{"compound": "ordered Ge0.5Si0.5O2", "space_group": "Ima2, no. 46", "method": "revTPSS", "remark": "doubtful: it includes the strain energy of another functional's geometry", "formation energy per atom [eV atom⁻¹]": -2.11}